Computed values

* antiparallel bilayer of Bi2Te3 in AbCaB CbAcB stacking, site letters run upward through the stack, cations lowercase and anions uppercase: HSE06-D3(BJ) on r2SCAN+rVV10 geometries (remark: not checked against measurements) electrostatic potential of the top vacuum region relative to the bottom one 45.2 mV
* bilayer of H-WSTe (S-W-Te from the bottom) in AbA BaB stacking, site letters run upward through the stack, cations lowercase and anions uppercase: optB86b-vdW (remark: not checked against measurements; rough, as the gap is nearly or fully closed) electrostatic potential of the top vacuum region relative to the bottom one 2609.7 mV, frequency of the shearing vibration between rigid layers 16.0 cm⁻¹, rigid-layer breathing mode frequency 27.0 cm⁻¹
* a bilayer of HfSSe (S-Hf-Se from the bottom) in AbC BaC stacking, sites lettered from the bottom, anions in capitals: optB86b-vdW (remark: not checked against measurements) electrostatic potential of the top vacuum region relative to the bottom one -64.4 mV, frequency of the shearing vibration between rigid layers 12.6 cm⁻¹, rigid-layer breathing mode frequency 28.9 cm⁻¹
* parallel bilayer GaSe with AbbA BccB stacking, -4% equibiaxial strain, bottom-up stacking notation, uppercase anions: rev-vdW-DF2 (remark: not checked against measurements) electrostatic potential of the top vacuum region relative to the bottom one -21.7 mV, frequency of the shearing vibration between rigid layers 12.0 cm⁻¹, rigid-layer breathing mode frequency 24.0 cm⁻¹, interlayer electrostatic potential difference (top minus bottom, averaged over each layer's atoms) -21.4 mV
* PtSSe (S-Pt-Se from the bottom) on PtSe2 bilayer midway between AbC AbC and AbC BcA stacking, site letters run upward, cations lowercase and anions uppercase, layers constrained to equal in-plane lattice constants: optB86b-vdW (remark: not checked against measurements) electrostatic potential of the top vacuum region relative to the bottom one 479.9 mV
* bilayer of GaSe-type Ga2SSe (S-Ga-Ga-Se from the bottom) on GaS in AbbA CbbC stacking, site letters run upward, cations lowercase and anions uppercase, layers constrained to equal in-plane lattice constants: rev-vdW-DF2 (remark: not checked against measurements) electrostatic potential of the top vacuum region relative to the bottom one 248.5 mV, frequency of the shearing vibration between rigid layers 16.3 cm⁻¹, rigid-layer breathing mode frequency 27.6 cm⁻¹
* SWSe/SeWS bilayer of Janus WSSe in the AbA BcB configuration, -4% equibiaxial strain, bottom-up stacking notation, uppercase anions: rev-vdW-DF2 (remark: not checked against measurements) electrostatic potential of the top vacuum region relative to the bottom one -22.7 mV, frequency of the shearing vibration between rigid layers 14.4 cm⁻¹, rigid-layer breathing mode frequency 26.6 cm⁻¹, K-point splitting of the top two valence bands 32 meV, interlayer electrostatic potential difference (top minus bottom, averaged over each layer's atoms) -19.8 mV
* a bilayer of GaSe-type GaInSe2 (Se-In-Ga-Se from the bottom) on ZrSe2 in AbC AccA stacking, sites lettered from the bottom, anions in capitals, strained to a common lattice: optB86b-vdW (remark: not checked against measurements) electrostatic potential of the top vacuum region relative to the bottom one 308.6 mV, frequency of the shearing vibration between rigid layers 14.2 cm⁻¹, rigid-layer breathing mode frequency 28.8 cm⁻¹
* an antiparallel bilayer of H-WTe2 on GaS midway between AbbA BaB and AbbA CbC stacking, sites lettered from the bottom, anions in capitals, strained to a common lattice: HSE06-D3(BJ) on r2SCAN+rVV10 geometries (remark: not checked against measurements) electrostatic potential of the top vacuum region relative to the bottom one -23.2 mV
* AbC BcA-stacked ZrSSe/SnS2 heterobilayer with ZrSSe on top, ordered S-Zr-Se from the bottom, site letters run upward, cations lowercase and anions uppercase, layers constrained to equal in-plane lattice constants: rev-vdW-DF2 (remark: not checked against measurements) electrostatic potential of the top vacuum region relative to the bottom one 58.4 mV, frequency of the shearing vibration between rigid layers 13.6 cm⁻¹, rigid-layer breathing mode frequency 33.5 cm⁻¹
* antiparallel bilayer of CdI2-type ZnBr2 on SnS2 midway between AbC AcB and AbC BaC stacking, site letters run upward, cations lowercase and anions uppercase, layers constrained to equal in-plane lattice constants: rev-vdW-DF2 (remark: not checked against measurements) electrostatic potential of the top vacuum region relative to the bottom one 106.3 mV